Computed values

With r²SCAN, we obtain for the (100) surface of ScCo2Si2 [I4/mmm] a r²SCAN adsorption energy E_ads of molecularly adsorbed CH4 of -0.18 eV.

With rev-vdW-DF2, we obtain for Pd2SiSe4 [I4/m] a volume per atom of 22.7 Å3/atom.